With r²SCAN ΔSCF on r²SCAN+rVV10 geometries, we obtain for a C atom (in a molecule with no bond to the surface; bonded to H and 2 C) of intact adsorbed acetylacetone (enol) on (101) surface of α-cristobalite SiO2 bearing 2.4 trimethylsiloxy and 2.4 OH groups per square nanometer (adsorption density 0.61 nm⁻²) (remark: its lab check passed, but had no case like this; one of several forms of this termination; at best metastable, as a reacted form is lower) an E_B(C 1s) (adsorbate-free surface E_vac = 0, calibrated to one experimental line) of 289.81 eV.